First-principles data

formula & space group & system & theory & remark & electron effective mass [electron masses] \\
\hline
Hg3Zn4Te7 & Cm & - & BEEF-vdW & doubtful: the gap is so narrow that the bands may be inverted & 0.03 \\
CaZrSeO6 & P312 & +1.6% biaxial strain in the (11-20) plane, other dimensions held & DFT-r2SCAN & - & 0.58 \\
CClN & I4mm & P = 3 GPa & rVV10 & doubtful: two programs disagree under rVV10 & 1.10 \\
Ag5Se2Cl & C2/m & +2.4% biaxial strain in the (001) plane & vdW-DF-C09 & - & 0.20 \\
C$_{2}$H$_{5}$O$_{3}$Re & P2$_{1}$/c & P = 6 GPa & r2SCAN+D3(BJ) & doubtful & 2.60 \\
Mg$_{5}$STe$_{4}$ & Imm2 & - & DFT-PBEsol & - & 0.20 \\
Ba$_{5}$Sb$_{2}$OSe & P4/mmm & - & DFT (LDA) & - & 0.25 \\
C$_{20}$H$_{10}$N$_{2}$ & P$\bar{1}$ & P = 4.5 GPa & r2SCAN+D3(BJ) & - & 1.98 \\